DFT results

With PET-OMat-S (machine-learned potential), we obtain for Ge2Si3Sn [Imm2] an elastic Debye temperature θD of 372.0 K.
Calculations on LaNi2PN [Cmcm] with PET-MAD-S 1.6 (machine-learned potential) yield a min. optical phonon freq. at Γ (imag. as negative) of 104.7 1/cm.